Computed values

Task: estimate the r2SCAN result for LaMgCu2 (P63/mmc).
Answer: average net Bader charge per La atom 1.26 e, average net Bader charge per Mg atom 1.37 e and average net Bader charge per Cu atom -1.32 e

Q: What does r2SCAN give for Hg3NaK4F12 (Im-3m)?
A: The Hg magnetic moment is 0.12 μB.

Task: estimate the r2SCAN+rVV10 result for Cu2SO4 (Fddd).
Answer: S quadrupolar coupling constant C_Q (absolute value) 1.92 MHz, highest S NQR frequency 0.964 MHz, main component V_zz of the EFG tensor at O 14.0 ×10²¹ V/m², asymmetry parameter of the electric field gradient at O 0.33, O quadrupolar coupling constant C_Q (absolute value) 8.67 MHz and highest O NQR frequency 2.55 MHz

Q: What does r2SCAN give for Rh2Ni (Immm)?
A: The plasma frequency ω_p is 5.55 eV, the Fermi velocity v_F (rms) is 3.29 ×10⁵ m/s, the ρλ is 6.15 ×10⁻¹⁶ Ω m², the minimum plasma frequency is 4.69 eV, the maximum plasma energy ħω_p is 6.68 eV and the resistivity–mean free path product along the best axis is 4.47 ×10⁻¹⁶ Ω m².

Task: estimate the r2SCAN+rVV10 result for K3Np2PuS6 (C2/m).
Answer: depth of the other spin channel's band edge below the valence band maximum 2.12 eV and opposite-spin conduction band edge above the CBM 0.64 eV

Q: What does r2SCAN+U give for CdV2O9P2 (Pnma)?
A: The main component V_zz of the EFG tensor at Cd is 4.17 ×10²¹ V/m² and the asymmetry parameter of the electric field gradient at Cd is 0.43.

Q: What does HSE06 give for MoVKF6 (P312)?
A: The calculated direct gap E_g^dir is 3.53 eV.

Q: What does r2SCAN give for Ta2GdK2RbO8 (P-3m1)?
A: The effective density of states in the valence band at 300 K is 1.2e+21 cm⁻³, the energy offset ΔE to the next same-spin valence band is 0.00 eV and the depth of the opposite-spin valence-band top below the VBM is 0.00 eV.